Computed values

titanium hafnium carbide (TiHfC₂) (P4/mmm, tetragonal) by PBE -> calculated energy gap 0.00 eV